{"compound": "amorphous GeS2", "system": "reaction S-S + H2 → S-H + H-S of one molecule with one S-S bond, at one 2.05 Å bond picked for a low transition state and as typical, with the attacked S bonded to 1 S and 1 Ge, and the leaving S to 1 S and 1 Ge at an angle of 100° to the bond, in the product", "method": "r2SCAN+rVV10", "remark": "a learned potential made the glass", "distance from the attacked S to the leaving S [Å]": 3.18, "distance from the attacked S to the molecule's attacking H [Å]": 1.36, "distance from the molecule's attacking H to the transferred H [Å]": 4.99, "distance from the leaving S to the transferred H [Å]": 1.35}